We ran r²SCAN+rVV10 on In2Te2S (Imm2) and found that its gap slope with pressure is -11.8 meV/GPa, its calculated gap slope with log volume is 0.27 eV, its calculated least direct gap slope with log volume is 0.27 eV and its hydrostatic bulk modulus is 23.1 GPa.

We ran r2SCAN meta-GGA on ScRh6As4 (P-6m2) (remark: metallic, and in good metals electrons carry most of the heat) and found that its bulk over shear modulus is 3.46, its longitudinal sound speed is 5.36 km/s, its transverse sound speed is 2.45 km/s, its mean sound speed is 2.76 km/s, its Debye temperature is 332 K and its minimum lattice thermal conductivity is 0.93 W/(m K).